First-principles data

- tetragonal LaAlS3 (space group No. 119): r²SCAN conduction-band effective mass 0.46 m₀